[mBJ] 2H-ZnSe, +0.5% strain applied along the [0001] axis: computed lowest direct band-gap energy E_dir = 2.907 eV; vs experimental value: unstrained ZnSe (wurtzite, P63mc): band gap = 2.8 eV